DFT results

With one-shot HSE06 on r2SCAN+rVV10 orbitals and geometries, we obtain for a T-phase (P42/nmc) ZrO₂ (110) film with 6 layers of metal ions and vacuum on both sides (Miller indices referred to a 3.6 × 3.6 × 5.2 Å cell, 3 H₂O adsorbed per 26 Å² surface cell on each side) (remark: not checked against measurements; some molecules are loosely bound and turn easily; sensitive to the arrangement of H; the k-mesh can miss a band edge) an E_ea relative to the bulk conduction-band edge (mean of both sides) of 1.11 eV.
With r2SCAN+rVV10, we obtain for an unsupported (1̄01) nanosheet comprising 10 cationic layers of m-HfO₂ (P21/c) (bare surfaces) (remark: not checked against measurements; the k-mesh can miss a band edge) an E_ea relative to the bulk conduction-band edge (mean of both sides) of 2.44 eV.
Calculations on an unsupported 8-cation-layer (110) slab cleaved from ferroelectric o-Hf₀.₅Zr₀.₅O₂ (Pca21) (P ∥ c, alternating Hf/Zr planes, 3 NH₃(ads)/37 Å² on each face) with r2SCAN+rVV10 (remark: not checked against measurements; some molecules are loosely bound and turn easily; sensitive to the arrangement of H; the k-mesh can miss a band edge) yield an E_ea relative to the bulk conduction-band edge (mean of both sides) of 0.84 eV.